{"compound": "Mn2 Ni1 Rh1 Se8", "space_group": "C2/m, no. 12", "method": "rVV10", "remark": "not the ground state", "formation enthalpy [eV per atom]": -0.4}